Calculated properties

When Tl2Ga2S3Te [P3m1] (at 2 GPa) is calculated with r²SCAN+D3(BJ), the ΔV/V is -5.621 %.